YbCeSe3 (Cmcm) by BEEF-vdW (remark: doubtful: it includes the strain energy of another functional's geometry) -> enthalpy of formation -1.7 eV atom⁻¹
Ga7BIn4P8As4 (Fmm2) by r2SCAN -> enthalpy of formation -0.4 eV atom⁻¹
RhPt2Ni5 (I4/mmm) by MACE-MPA-0 (machine-learned potential) -> enthalpy of formation 0.0 eV atom⁻¹
Ba4AgIn (P4/mmm) by HSE06 (remark: doubtful: it includes the strain energy of another functional's geometry) -> enthalpy of formation -0.2 eV atom⁻¹
YMn2B2 (I4/mmm) by r2SCAN (remark: doubtful: it includes the strain energy of another functional's geometry) -> enthalpy of formation -0.3 eV atom⁻¹
BaMgGe (Pnma) by r2SCAN -> enthalpy of formation -0.6 eV atom⁻¹
V3Cr3Pd2 (R32) by rev-vdW-DF2 (remark: doubtful) -> enthalpy of formation 0.0 eV atom⁻¹
BaPd2Ge (R-3m) by PBEsol -> enthalpy of formation -0.7 eV atom⁻¹
Nb4VGa3 (I4/mcm) by HSE06 (remark: doubtful: it includes the strain energy of another functional's geometry) -> enthalpy of formation -0.4 eV atom⁻¹
La3Cu4AlIn3 (R3m) by PBEsol -> enthalpy of formation -0.3 eV atom⁻¹
cubic Zr2C (Fd-3m) by HSE06 (remark: doubtful: it includes the strain energy of another functional's geometry) -> enthalpy of formation -0.8 eV atom⁻¹
HfRhAs (P-62m) by PET-MAD-S 1.6 (machine-learned potential) -> enthalpy of formation -1.0 eV atom⁻¹
Ga6PSb2As3 (P1) by PET-OMat-S (machine-learned potential) -> enthalpy of formation -0.3 eV atom⁻¹
CsHg2TlTe2Se2 (C2) by PET-MAD-S 1.6+D3(BJ) (machine-learned potential) -> enthalpy of formation -0.5 eV atom⁻¹
Ag4Hg2SiGeS8 (Pm) by MS0 (remark: doubtful: it includes the strain energy of another functional's geometry) -> enthalpy of formation -0.3 eV atom⁻¹
ordered Mg0.4Cd0.6S0.4Se0.6 (Cm) by r2SCAN+SOC (remark: doubtful: it includes the strain energy of another functional's geometry) -> enthalpy of formation -1.1 eV atom⁻¹
SnZn3S4 (P-43m) by r2SCAN+rVV10 (remark: doubtful: it includes the strain energy of another functional's geometry) -> enthalpy of formation -0.7 eV atom⁻¹
KHg4Bi3 (P4/mmm) by SevenNet-l3i5 (machine-learned potential) -> enthalpy of formation -0.1 eV atom⁻¹
RbGaSbH (P3m1) by r2SCAN -> enthalpy of formation -0.4 eV atom⁻¹
ZnBi2O4 (C2/m) by HSE06 -> enthalpy of formation -1.2 eV atom⁻¹
Sr2Ir3Rh (R-3m) by r2SCAN -> enthalpy of formation -0.3 eV atom⁻¹
TaTe3 (P21/m) by LDA -> enthalpy of formation -0.2 eV atom⁻¹
Ta3AsP2 (P-6m2) by LDA (remark: doubtful: it includes the strain energy of another functional's geometry) -> enthalpy of formation -0.9 eV atom⁻¹
Al3PAs2 (Imm2) by LDA (remark: doubtful: it includes the strain energy of another functional's geometry) -> enthalpy of formation -0.5 eV atom⁻¹